tetragonal Cu2HgSnTe4 [I-42m, #121] by DFT-r2SCAN => softest optical mode frequency at q = 0 (negative if unstable) 36.21 cm⁻¹
tetragonal SrLiZn [P4/nmm, #129], lattice parameters set to SrMgZn values by PET-OMat-S (machine-learned potential) => softest optical mode frequency at q = 0 (negative if unstable) 46.39 cm⁻¹
rhombohedral InSnSb2 [R-3m, #166] by HISS => softest optical mode frequency at q = 0 (negative if unstable) 79.98 cm⁻¹
trigonal NbReS3Se [P3m1, #156] by r2SCAN+D3(BJ) => softest optical mode frequency at q = 0 (negative if unstable) 29.31 cm⁻¹
trigonal BiSBr [P3m1, #156] by r2SCAN+D3(BJ) => softest optical mode frequency at q = 0 (negative if unstable) 72.99 cm⁻¹
tetragonal Co3ZnAl2 [P4/mmm, #123] by HSE12 => softest optical mode frequency at q = 0 (negative if unstable) 165.4 cm⁻¹
NiSi [P63/mmc] by BEEF-vdW => softest optical mode frequency at q = 0 (negative if unstable) 168.5 cm⁻¹
cubic PdZn2 [Fm-3m, #225] by DFT-HSE06 => softest optical mode frequency at q = 0 (negative if unstable) 147.4 cm⁻¹